DFT results

Compound; Theory; Remark; φBn [eV]; φBp [eV]
Fm-3m Co2FeAl(100) on Cmce Ba5Sb4(100); r2SCAN+rVV10 with HSE06 band edges; this method failed a lab check: a barrier's change between two metals on one substrate; 0.20; 0.51